Calculated properties

HSE06 run on Ge₃ReO₈ [Pmn2₁, #31] finished: calculated E_gap = 1.65 eV
r²SCAN+rVV10 run on CuFe₂Au₂F₁₄ [P-1, #2] finished: mass density = 4.80 g cm⁻³, formation energy with respect to competing phases = 56 meV atom⁻¹, atomisation energy per atom = 3.65 eV/atom